[DFT-r2SCAN] orthorhombic Mo1 Ni1 Ru1 W1 [Pmm2], substitutional Ti on the Mo site (Ti_{Mo}), 1 out of 8: density of states N(E) averaged over approximately E_F ± 0.4 eV = 0.905 states/eV per atom
[DFT-r2SCAN] Ag2PdO2 [C2/m], (110) surface, 8.5 Å film: surface energy = 1.43 J m-2